Compound	System	Method	Remark	Result
non-crystalline SiO2 bearing 4.1 surface OH groups per nm²	reaction O-H* + SiH2Me2 → O-SiHMe2* + H2 (first ligand exchange), 1.45 nm² cell	RPBE//r²SCAN+rVV10	r2SCAN+rVV10 missed its lab check on barriers; one patch of a glass that a learned potential made	reaction barrier with respect to the adsorbed initial state 1.65 eV; transition-state energy relative to the separated reactants 1.80 eV; reverse energy barrier from the product state before desorption 2.39 eV; overall kinetic barrier (largest E_later − E_earlier over all pairs of states, counting desorption) 1.80 eV
Si(111) with one H on each top Si atom	etch step H2O2(g) → OH (on its neighbour Si) + OH (on the site's own Si), with the surface's Si-Si (the named bond) parted, which frees SiF3(OH) (the first reaction of H2O2 near the Si-Si back bond of (*Si)SiF3; once the site has reacted with 2 HF), 1.15 nm² cell	HSE06-D3(BJ)//r²SCAN+rVV10	r2SCAN+rVV10 missed its lab check on barriers; another bond may react more easily	energy barrier from the adsorbed state 1.13 eV; transition-state energy relative to the separated reactants 0.89 eV; reverse activation energy 6.37 eV; overall activation barrier (maximum energy increase from any state to a subsequent one) 1.13 eV